Cd6S5Se (P-4m2); PBE+D3(BJ) (remark: without LO-TO splitting); highest-frequency Γ mode without LO–TO splitting 290 cm^-1
TeMoO6, nanosheet; PET-MAD-S 1.6 (machine-learned potential) (remark: without LO-TO splitting); highest-frequency Γ mode without LO–TO splitting 1002 cm^-1
ScInAl2N4 (I-4), uniaxially strained by +1.2% along [001]; DFT-PBEsol (remark: without LO-TO splitting); highest-frequency Γ mode without LO–TO splitting 669 cm^-1
Si2C3 (I-4m2), uniaxially strained by +1.2% along [001]; DFT-PBEsol (remark: without LO-TO splitting); highest-frequency Γ mode without LO–TO splitting 1004 cm^-1